RhGa5 [Cmcm] by r²SCAN => absorption of a small sphere in water (400 to 700 nm) 12 μm²/μm³, absorption of a small sphere in water (700 to 1350 nm) 4.2 μm²/μm³
Pd5Zn3 [Pbam] by r²SCAN => absorption of a small sphere in water (400 to 700 nm) 19 μm²/μm³, absorption of a small sphere in water (700 to 1350 nm) 3.7 μm²/μm³
CuPdMg₃ [Cmcm] by r²SCAN => absorption of a small sphere in water (400 to 700 nm) 22 μm²/μm³, absorption of a small sphere in water (700 to 1350 nm) 2.7 μm²/μm³
Sc3NiCu2 [Cmmm] by r²SCAN => absorption of a small sphere in water (400 to 700 nm) 25 μm²/μm³, absorption of a small sphere in water (700 to 1350 nm) 8.7 μm²/μm³
AuTi₃H₃ [Pm3̄n] by r²SCAN => absorption of a small sphere in water (400 to 700 nm) 18 μm²/μm³, absorption of a small sphere in water (700 to 1350 nm) 4.6 μm²/μm³
AlAuNiNb [P4mm] by r²SCAN => absorption of a small sphere in water (400 to 700 nm) 15 μm²/μm³, absorption of a small sphere in water (700 to 1350 nm) 7.1 μm²/μm³
BaPd2Al2 [I4/mmm] by r²SCAN => absorption of a small sphere in water (400 to 700 nm) 35 μm²/μm³, absorption of a small sphere in water (700 to 1350 nm) 3.4 μm²/μm³
FeNi5 [Cmmm] by r²SCAN => absorption of a small sphere in water (400 to 700 nm) 12 μm²/μm³, absorption of a small sphere in water (700 to 1350 nm) 3.8 μm²/μm³
Sn₄Ni [Ccce] by r²SCAN => absorption of a small sphere in water (400 to 700 nm) 8.2 μm²/μm³, absorption of a small sphere in water (700 to 1350 nm) 2.6 μm²/μm³
In₃Pd₄Mg₂ [P3̄m1] by r²SCAN => absorption of a small sphere in water (400 to 700 nm) 27 μm²/μm³, absorption of a small sphere in water (700 to 1350 nm) 3.8 μm²/μm³
SrPd6Ga4 [P-6m2] by r²SCAN => absorption of a small sphere in water (400 to 700 nm) 19 μm²/μm³, absorption of a small sphere in water (700 to 1350 nm) 5.1 μm²/μm³
Al₃Pt₂Ba [Cmcm] by r²SCAN => absorption of a small sphere in water (400 to 700 nm) 18 μm²/μm³, absorption of a small sphere in water (700 to 1350 nm) 6.3 μm²/μm³